Computed values

With HSE06, we obtain for full-Heusler NbFe2Al (Fm-3m) (-1% biaxial strain in the (110) plane) a volume of 12.3 Å³ per atom. Calculations on Ba₂SeH₂ (I4/mmm) with r2SCAN-L yield a volume of 24.0 Å³ per atom. With PET-OMat-S+D3(BJ) (machine-learned potential), we obtain for AlGaP2 (P-4m2) (2 + 2 superlattice) a volume of 20.2 Å³ per atom. With HSEsol, we obtain for Y₂SiSe (P4/mmm) a volume of 23.7 Å³ per atom. With revTPSS, we obtain for Pt2Cu3Al3 (P-62m) a volume of 13.8 Å³ per atom. With HSE06, we obtain for NiAs-type BaO (P63/mmc) (-2% biaxial strain in the (11-20) plane) a volume of 20.0 Å³ per atom. With HSE06, we obtain for Ni₄La₂AsPN₂ (Amm2) a volume of 14.0 Å³ per atom. With MACE-MPA-0 (machine-learned potential), we obtain for Ti6Al2O (Fm-3m) a volume of 15.2 Å³ per atom. Calculations on SbBP₂ (P3m1) with SCAN yield a volume of 18.6 Å³ per atom. With SevenNet-l3i5 (machine-learned potential), we obtain for WVCN (R3̄m) a volume of 9.7 Å³ per atom. With GGA-PBEsol, we obtain for NiAs-type AlP (P6₃/mmc) (at 4 GPa) a volume of 15.4 Å³ per atom. Calculations on LiNbO3-type SnZnO₃ (uniaxial [0001] strain of +2.25%) with GGA-PBEsol yield a volume of 11.4 Å³ per atom. With r²SCAN, we obtain for MgGeP₂O₈ (C2/m) (uniaxial [001] strain of -2%) a volume of 10.3 Å³ per atom. Calculations on Nb₅TaS₆ (P3̄1m) ((0001) in-plane biaxial strain of +3%) with TM yield a volume of 15.8 Å³ per atom. Calculations on Ge2TeSe4S2 (C2) (-3% uniaxial strain along [010]) with r2SCAN+rVV10 yield a volume of 23.7 Å³ per atom. With MS0, we obtain for Pd₂ZrSr (P4/mmm) a volume of 22.1 Å³ per atom.